Computed values

Compound & Space group & System & Method & Largest long-lived d-shell local moment in the paramagnetic state [Bohr magnetons] & Largest unscreened (instantaneous) d-shell local moment [Bohr magnetons] & Quasiparticle mass enhancement factor m*/m$_b$ \\
\hline
ScTi$_2$In$_3$ & Cmmm & in the unit cell of ScZr$_2$In$_3$ & PBEsol+DMFT & 0.829 & 1.798 & 1.787 \\